At the r2SCAN level, YMg2Sr (P4/mmm) shows a ρ_0λ within the basal plane of 13.12 10⁻¹⁶ Ω m² and a ρλ along the c-axis of 27.19 10⁻¹⁶ Ω m².

According to PBEsol+DMFT, Rh2CuAl3 (P4/mmm) has a long-time d-shell moment in the paramagnet (maximum over sites) of 0.000 Bohr magnetons, a maximum equal-time d-shell moment of 1.106 Bohr magnetons and a QP mass enhancement of 1.053.